vdW-DF-C09 gives BiMg (P6₃/mmc, no. 194) (remark: doubtful) an average DOS within approximately ±0.2 eV of the Fermi level of 0.590 states/eV per atom.
r²SCAN predicts that BiPSb₂Sc₄ (P-3m1, no. 164) has an average DOS within approximately ±0.2 eV of the Fermi level of 0.210 states/eV per atom, a modulus of rigidity (Hill average) of 45.26 GPa, a Young's modulus (Voigt–Reuss–Hill average) of 113.2 GPa, a C11 of 120.3 GPa, a C12 of 44.93 GPa and a C13 of 55.48 GPa.